Simulation summary

Crystal & Symmetry & System & Theory & Result \\
\hline
BaSnF6 & Fm-3m & -0.8% biaxial strain in the (001) plane & HSE06 hybrid DFT & calculated smallest direct gap 8.231 eV; energy relative to the unstrained cell 1.124 meV/atom; mean in-plane stress, positive in tension -0.977 GPa \\
AgCuCdGeS4 & I-4 & on the lattice of AgCuCdSiS4 & GGA-PBEsol & calculated smallest direct gap 0.419 eV \\